DFT results

Calculations on NbTa₂CN₂ (#6) (under +4.5% shear between [100] and [010]) with DFT-PBEsol yield a frequency of the lowest Γ-point optical mode (negative values denote imaginary frequencies) of 128.3 cm-1.

With PET-OMat-S (machine-learned potential), we obtain for InTlCs₂Br₄ (#10) a frequency of the lowest Γ-point optical mode (negative values denote imaginary frequencies) of 10.43 cm-1.

Calculations on AgCu5 (P4/mmm) (at 20 GPa) with PET-MAD-S 1.6 (machine-learned potential) yield a frequency of the lowest Γ-point optical mode (negative values denote imaginary frequencies) of 107.5 cm-1.

With DFT-r2SCAN, we obtain for ZrGeO4 (C2/m) a frequency of the lowest Γ-point optical mode (negative values denote imaginary frequencies) of 85.78 cm-1.

With DFT-PBEsol, we obtain for VWRhAu (Pmmm) a frequency of the lowest Γ-point optical mode (negative values denote imaginary frequencies) of 81.09 cm-1.

Calculations on MnCa₂TeO₆ (#225) with DFT-PBEsol (remark: not the ground state) yield a frequency of the lowest Γ-point optical mode (negative values denote imaginary frequencies) of -224.7 cm-1.

Calculations on LiTaTe2 (P63/mmc) with DFT-HSE06 yield a frequency of the lowest Γ-point optical mode (negative values denote imaginary frequencies) of 30.79 cm-1.

With DFT-r2SCAN, we obtain for Pb₂MgS₃ (#156) a frequency of the lowest Γ-point optical mode (negative values denote imaginary frequencies) of -25.34 cm-1.

With DFT-PBEsol, we obtain for Ga₃BP₄ (#115) a frequency of the lowest Γ-point optical mode (negative values denote imaginary frequencies) of 86.09 cm-1.

Calculations on NiCo₄Sc₅ (#123) with DFT-PBEsol yield a frequency of the lowest Γ-point optical mode (negative values denote imaginary frequencies) of 65.49 cm-1.

With DFT-r2SCAN, we obtain for In2AlN3 (P3m1) (at 15 GPa) a frequency of the lowest Γ-point optical mode (negative values denote imaginary frequencies) of 59.87 cm-1, a mean phonon thermal conductivity κph at a temperature of 300 K of 66.51 W/m-K, a basal-plane (⊥ c) lattice thermal conductivity at room temperature of 76.70 W/m-K, a c-axis phonon thermal conductivity κph at room temperature of 46.15 W/m-K and a κl,avg (300 K, no isotope scattering) of 66.92 W/m-K.

Calculations on MoNbVP₃ (#146) with DFT-PBEsol yield a frequency of the lowest Γ-point optical mode (negative values denote imaginary frequencies) of 203.8 cm-1.